Formula & Symmetry & System & Functional & Remark & Result \\
\hline
gallium arsenide & F-43m, No. 216 & Te_As substitutional defect at a 90° Shockley partial with As core, Burgers vector 1/6⟨112⟩, line along ⟨110⟩, glide plane (111), core structure: glide set, with the double-period reconstruction, one defect per 16.0 Å of line & r2SCAN & - & nearest-neighbour distance of Te in the bulk, charge state +1 2.68 Å; Löwdin charge of Te in the bulk, charge state +1 0.30 e \\
silicon & Fd-3m, No. 227 & Te substituting for Si at the Lomer dislocation, Burgers vector 1/2⟨110⟩, line along ⟨110⟩, glide plane (001), core structure: 5/7 ring, one defect per 15.4 Å of line & r2SCAN & the crystal between the cell's cores is strongly sheared & nearest-neighbour distance of Te in the bulk, charge state +2 2.63 Å; Löwdin charge of Te in the bulk, charge state +2 0.43 e \\